{"formula": "Al12 Mg16 Ti1", "sg": "No. 217", "xc": "r2SCAN meta-GGA", "states at the Fermi level [per eV per atom]": 0.46}
{"formula": "Fe2 I8 Mn1", "sg": "No. 12", "xc": "r2SCAN+U+rVV10", "nearest neighbours (Fe–I) [Å]": 2.50, "nearest neighbours (Mn–I) [Å]": 2.90}
{"formula": "Cr1 K3 Pu2 Se6", "sg": "No. 12", "xc": "r2SCAN+rVV10", "calculated least direct gap [eV]": 0.41}
{"formula": "ScTi3Sn2N2", "sg": "P3m1", "xc": "r2SCAN meta-GGA", "remark": "metallic, and in good metals electrons carry most of the heat", "bulk over shear modulus": 1.63, "longitudinal sound speed [km/s]": 6.32, "transverse sound speed [km/s]": 3.67, "mean sound speed [km/s]": 4.07, "Debye temperature [K]": 492, "minimum lattice thermal conductivity [W/(m K)]": 1.2}
{"formula": "Ta1 V1", "sg": "No. 194", "xc": "r2SCAN meta-GGA", "permittivity at 633 nm (ε1)": 6.5, "permittivity at 633 nm (ε2)": 36}
{"formula": "Ga3 Rh1 Ru2", "sg": "No. 123", "xc": "r2SCAN meta-GGA", "reflectance (450 nm) [%]": 42, "reflectance (550 nm) [%]": 40, "reflectance (633 nm) [%]": 38, "reflectance (650 nm) [%]": 38}
{"formula": "Hf3 Pt4 Zn2", "sg": "No. 12", "xc": "r2SCAN meta-GGA", "mean Bader basin volume (Hf) [Å³]": 12.9, "mean Bader basin volume (Pt) [Å³]": 22.3, "mean Bader basin volume (Zn) [Å³]": 13.9}
{"formula": "Na2 Se4 U1", "sg": "No. 65", "xc": "r2SCAN+rVV10 shifted to the HSE06 gap", "refractive index at long wavelengths": 2.54, "electronic permittivity": 6.44, "refractive index at 589 nm": 2.68, "birefringence at long wavelengths": 0.552, "birefringence at 589 nm": 1.016, "onset of direct absorption at 1 per μm [eV]": 1.60}